Calculated properties

DFT (r2SCAN) gives HfTeS [P2/m] (temperature: 600, doping: 20) a complexity factor (n-type, 10²⁰ carriers/cm³, 600 K) of 3.4, a Fermi surface complexity factor at 600 K for a hole concentration of 10²⁰ cm⁻³ of 1.0 and a two-signed Seebeck coefficient S (T = 600 K) of 47 uV/K.